* Al4Sb3As (P-43m, no. 215), Pd dopant on an Al site, ordered alloy: DD-RSH-CAM emission width at 300 K (electron capture at charge 0) 0.23 eV
* Al8SbAs7 (F-43m, no. 216), Mo dopant on an Al site, site 16e of an ordered alloy, neighbours 3×As and 1×Sb, ⟨d⟩ = 2.49 Å: DD-RSH-CAM emission width at 300 K (hole capture at charge 0) 0.27 eV
* rutile GeO2, Er dopant on a Ge site: DD-RSH-CAM (remark: a charge may not be stable; this method missed its lab check on levels) emission width at 300 K (electron capture at charge 0) 0.80 eV
* InAlP2 (P-4m2), Ti on Al's site: HSE06 (remark: this method missed its lab check on levels) emission width at 300 K (electron capture at charge +1) 0.27 eV
* Zn4SeS3 (P-43m, no. 215), Bi dopant on a Zn site, ordered alloy: HSE06 emission width at 300 K (hole capture at charge 0) 0.43 eV
* MgZnO2 (Pmc2_1, no. 26), Sn dopant on a Mg site, ordered alloy: DD-RSH-CAM (remark: a charge may not be stable) emission width at 300 K (hole capture at charge +1) 0.66 eV
* tetragonal MgF2, Pt interstitial: DD-RSH-CAM (remark: a lower state may be missing; this method missed its lab check on levels) emission width at 300 K (hole capture at charge +1) 1.03 eV
* cubic La2O3, W dopant on a La site, Wyckoff position 24d, coordinated by 6 O at an average distance of 2.45 Å: DD-RSH-CAM emission width at 300 K (hole capture at charge +2) 0.76 eV